compound & space group & system & functional & mean atomic volume [Å^3/atom] \\
\hline
MgHgSi2P4 & I-4 & - & DFT-PBEsol & 20.8 \\
Au$_3$NbSeS$_2$Te & Cm, No. 8 & - & DFT-PBEsol & 26.3 \\
MgTiCuZn & F-43m & at 15 GPa & DFT-PBEsol & 13.2 \\
B4P3Sb & P3m1 & -0.5% uniaxial strain along [1-100] & DFT-PBEsol & 13.0 \\